Calculated properties

compound & system & method & remark & result \\
\hline
monoclinic HfO2(010) between W(110) electrodes & O atom (bonded to 4 Hf at 2.15 to 2.74 Å; 2.0 Å from the defect's centre; 3.9 Å into the monoclinic HfO2(010) from the electrode's outer plane) at an O vacancy (4.4 Å into the monoclinic HfO2(010) from the electrode's outer plane) in a stack & PBEsol ΔSCF on r2SCAN geometries & atoms' shifts narrowly missed their lab check; one small model of the interface; a lower structure may be missing; the oxide's binding energies are probably too high & Fermi-level-referenced O 1s binding energy (calibrated with one measured line) 531.39 eV \\
amorphous oxide with a metal composition of In:Ga:Zn = 5:1:3 & O atom (bonded to 4 In and 1 Zn at 2.14 to 2.57 Å), defect-free, quenched sample 6 & r²SCAN & such values missed their lab check; a learned potential made the glass & ¹⁷O quadrupole coupling constant (C_Q) -2.27 MHz; asymmetry parameter of the nuclear quadrupole interaction 0.47 \\